[PBEsol] Ca3YAl8 [P3m1], Si substituting for Al (site 3 of 4), 1 in 24: density of electronic states g(E) within roughly 0.4 eV on either side of the Fermi level = 0.521 states/eV per atom
[r²SCAN] Sc4Ge2O [I4/mmm], Al substituting for Ge, 1 in 10: density of electronic states g(E) within roughly 0.4 eV on either side of the Fermi level = 0.745 states/eV per atom
[PBEsol] tetragonal FeSb2O6 [No. 136], (100) surface, 4.7 Å thick layer: surface energy σ = 1.08 J m-2
[r²SCAN] trigonal Cs2CaCdI6 [No. 164], (10-10) surface, 7.1 Å thick layer: electron affinity = 2.60 eV